First-principles data

crystal, symmetry, case, theory, remark, result
orthorhombic silver antimony sulfide (AgSbS2), Pnma, (010) in-plane biaxial strain of -0.5%, DFT-HSE06, -, longest Ag bond length in the first coordination shell 2.606 Å; strain component in the direction normal to (010) 0.311 %
monoclinic Ag2GeS3, Cc, (001) in-plane biaxial strain of -3%, DFT-PBEsol, -, longest Ag bond length in the first coordination shell 2.566 Å; strain component in the direction normal to (001) 3.191 %
orthorhombic Ag3Au2, Immm, -, DFT-r2SCAN, -, longest Ag bond length in the first coordination shell 2.920 Å
orthorhombic silver(III) oxide (Ag2O3), Fdd2, (100) in-plane biaxial strain of +2%, DFT-r2SCAN, -, longest Ag bond length in the first coordination shell 2.052 Å; strain component in the direction normal to (100) -1.463 %
orthorhombic AgNb5, Cmmm, uniaxial strain ε = -0.8% along [001], DFT-r2SCAN, -, longest Ag bond length in the first coordination shell 3.344 Å; mean strain normal to the load axis 0.285 %
monoclinic AuAgMo16, C2/m, uniaxial strain ε = +1.6% along [100], DFT-r2SCAN, -, longest Ag bond length in the first coordination shell 3.250 Å; mean strain normal to the load axis -0.613 %
NbAu6Ag, C2/m, -1.2% uniaxial strain along [001], DFT-r2SCAN, -, longest Ag bond length in the first coordination shell 2.972 Å; mean strain normal to the load axis 0.507 %
AgIn5, Cmmm, -, DFT-r2SCAN, -, longest Ag bond length in the first coordination shell 3.221 Å
orthorhombic Ag3RbI6, Cmmm, -, DFT-r2SCAN, -, longest Ag bond length in the first coordination shell 3.109 Å
orthorhombic Ag2GeSTe2, Cmc21, -, DFT-r2SCAN, -, longest Ag bond length in the first coordination shell 2.877 Å
orthorhombic Ag3PSe4, Pmn21, (100) in-plane biaxial strain of -0.8%, DFT-r2SCAN, -, longest Ag bond length in the first coordination shell 3.297 Å; strain component in the direction normal to (100) 0.804 %
monoclinic Sn2CuAu7Ag, Cm, uniaxial strain ε = -2.25% along [100], DFT-r2SCAN, doubtful: two programs disagree under PBEsol, longest Ag bond length in the first coordination shell 3.347 Å
orthorhombic PtCu4Ag2, Imm2, uniaxial strain ε = +2.4% along [100], DFT-r2SCAN, -, longest Ag bond length in the first coordination shell 3.000 Å; mean strain normal to the load axis -1.001 %
RhAgCu5Al, Pmm2, -, DFT-r2SCAN, -, longest Ag bond length in the first coordination shell 2.725 Å
orthorhombic Mo2Ag3CuTe8, F222, -, r2SCAN+rVV10, -, longest Ag bond length in the first coordination shell 3.040 Å
orthorhombic silver aluminum sulfide (AgAlS2), Pna21, uniaxial strain ε = +1.5% along [001], DFT-HSE06, -, longest Ag bond length in the first coordination shell 2.606 Å; mean strain normal to the load axis -0.469 %
triclinic silver(II) hexafluoroantimonate (AgSb2F12), P-1, (001) in-plane biaxial strain of +1.6%, r2SCAN+D3(BJ), -, longest Ag bond length in the first coordination shell 2.148 Å; strain component in the direction normal to (001) -1.294 %
orthorhombic Ag4TiMg, Cmmm, uniaxial strain ε = -1.5% along [100], DFT-r2SCAN, -, longest Ag bond length in the first coordination shell 3.011 Å; mean strain normal to the load axis 0.346 %
orthorhombic Al6AgCoRu2, Amm2, at 5 GPa, DFT-r2SCAN, -, longest Ag bond length in the first coordination shell 3.080 Å; relative volume change -2.817 %
Ag5Cu3, Amm2, -1.6% uniaxial strain along [010], DFT-r2SCAN, -, longest Ag bond length in the first coordination shell 3.236 Å; mean strain normal to the load axis 0.625 %
monoclinic Au2AgCsSe2, C2/m, (001) in-plane biaxial strain of +1.6%, DFT-HSE06, -, longest Ag bond length in the first coordination shell 2.524 Å; strain component in the direction normal to (001) -2.847 %
Ni2AgCu5, Pmm2, -, DFT-r2SCAN, -, longest Ag bond length in the first coordination shell 2.788 Å
Pt2NiAgCo8, P2/m, +1% uniaxial strain along [010], DFT-PBEsol, -, longest Ag bond length in the first coordination shell 2.715 Å; mean strain normal to the load axis -0.408 %
Ag4Ge2S4TeSe, Cm, +2% biaxial strain in the (001) plane, DFT-r2SCAN, -, longest Ag bond length in the first coordination shell 2.832 Å; strain component in the direction normal to (001) -1.869 %